Compound & Space group & Functional & Remark & Hole conductivity effective mass (directional harmonic mean) [m_e] \\
\hline
CaMgTe2O8 & P-3m1 & vdW-DF3-opt1 & doubtful & 6.407 \\